Computed values

Ca₂Pt₇GaSi₃ [I4̄m2], neutral point defect V_Si (5-fold site), cell size N_atoms = 26 by DFT-HSE06 => near-Fermi-level density of states (DOS, window half-width ≈ 0.4 eV) 0.304 states/eV per atom
CaPtZn₂ [R3m], (112̄0) surface, film thickness 4.4 Å by DFT-r2SCAN => near-Fermi-level density of states (DOS, window half-width ≈ 0.2 eV) 0.527 states/eV per atom
Ba2Rh2Zn [R-3m] by DFT (LDA) (remark: doubtful: it includes the strain energy of another functional's geometry) => E_form -0.15 eV per atom
Mn2Ga5 [P4/mbm], (100) surface, 4.3 Å film by DFT-PBEsol => E_surf 1.42 J m-2
Sr₂NiGe₂ [C2/m], (010) surface, film thickness 4.3 Å by DFT-r2SCAN => near-Fermi-level density of states (DOS, window half-width ≈ 0.2 eV) 0.704 states/eV per atom
Ag₂Cu₂TiS₄ [I4̄2m], point defect P_S, 1-in-16 replacement by HISS => calculated maximum gap around the Fermi energy 1.630 eV, calculated gap between the highest occupied and lowest unoccupied levels 0.690 eV, net μ_spin per cell 1 μB, maximum site-projected spin moment 0.243 μB
Ti₄MoIr₃ [I4/mmm], (100) surface, film thickness 8.8 Å by DFT-HSE06 => calculated band-gap energy 0.00 eV
MgTi2Rh3 [P4/mmm], neutral Ti-on-Rh antisite (next to 4 Mg, 6 Rh and 4 Ti), 24-atom cell by HSE12s => near-Fermi-level density of states (DOS, window half-width ≈ 0.4 eV) 0.513 states/eV per atom